Computed values

r2SCAN with half a core hole run on low-density a-InGaZnO4 model with ρ = 5.53 g·cm⁻³, O atom (of a hydroxyl; neighbours Ga at 1.92 Å (which has 5 O), Zn at 2.09 Å (4 O), Zn at 2.13 Å (4 O); H at 0.979 Å; 0.98 Å from the defect) at interstitial H (charge +1; as a hydroxyl; nearest metals Zn at 2.4 Å, Zn at 2.4 Å, Zn at 2.4 Å, Ga at 2.4 Å and In at 2.7 Å), convolved with a 1 eV broadening function, energies calibrated on the observed peak of ZnO (remark: such values missed their lab check; a learned potential made the glass) finished: onset of the O K-edge absorption (where the cross-section reaches 0.25 Mb) = 534.55 eV, centroid of the O K-edge absorption (over 528 to 548 eV) = 540.18 eV, peak energy of the O K-edge absorption (1st of 2 peaks) = 537.2 eV, peak energy of the O K-edge absorption (2nd of 2 peaks) = 539.8 eV